Simulation summary

r2SCAN+rVV10 run on bixbyite (Ia-3) In2O3 with a hydroxylated (111) face carrying bridging OH at an areal density of 3.4 nm⁻², surface In atom (bonded to 4 O, and to 2 F of the adsorbate; 1.7 Å below the adsorbate-free surface's top heavy atom) beside reacted MoF6 (split into F5MoO (with O from the slab, on In) and F (on In)), coverage = 0.56/nm2 (remark: other products may be lower) finished: shortest bond length In-O = 2.07 Å, longest bond length In-O = 2.20 Å, shortest bond length In-F (to the adsorbate) = 2.11 Å, longest bond length In-F (to the adsorbate) = 2.28 Å